* rhombohedral perovskite LAO, Mo in an interstitial position ($\mathrm{Mo_{i}}$): DFT-HSE06 nearest-neighbour Mo–O distance, charge state +2 2.02 Å, nearest-neighbour Mo–O distance, charge state +1 2.04 Å, nearest-neighbour Mo–O distance, charge state 0 2.12 Å, nearest-neighbour Mo–O distance, charge state -1 2.14 Å, nearest-neighbour Mo–O distance, charge state -2 2.21 Å